Calculated properties

short-circuited Pt(111)/wurtzite Al0.67Sc0.33N(0001)/Pt(111) capacitor, 8 cation planes thick, ordered alloy with zigzag chains of the rarer cation, fcc Pt strained to fit the film, abrupt single-domain model, with 1/3 N removed and 1/3 O added for each outermost cation at its top interface, polarized toward the top interface, at the interface that the polarization points toward
functional: r2SCAN+rVV10
remark: not checked against measurements
number of contacts per unit area between film Al and electrode Pt atoms: 14.5 per nm²
shortest Al(film)–Pt(electrode) distance: 2.42 angstrom
mean contact distance between the film's aluminum and the electrode's platinum atoms: 2.66 angstrom
number of contacts per unit area between film Sc and electrode Pt atoms: 10.9 per nm²
shortest Sc(film)–Pt(electrode) distance: 2.77 angstrom
mean contact distance between the film's scandium and the electrode's platinum atoms: 2.84 angstrom